Computed values

When Ge substituting for Cu at the Σ5 (310)[001] symmetric tilt grain boundary in θ-CuAl2 (one solute atom per 0.91 nm²) is calculated with RPBE (remark: not checked against measurements), the segregation energy at the most stable site, relative to a substitutional site in bulk CuAl$_{2}$ (negative = favorable segregation) is -0.04 eV.